Computed values

CdRh2Se4 (Fd-3m, No. 227) by r2SCAN -> volume 22 A^3/atom
CsP2ScSe6 (P312, No. 149), (0001) facet, a different cut by r2SCAN (remark: perhaps lowered by a distortion) -> surface formation energy 0.4 J/m²
Al3Li (R-3m, No. 166), (0001) facet by PBEsol -> surface formation energy 0.8 J/m²
AsCuSeTe (P21/m, No. 11) by r2SCAN+rVV10 -> ρ 5.75 g/cc, energy of cohesion 3.15 eV per atom, D(EF) 0.325 per eV per atom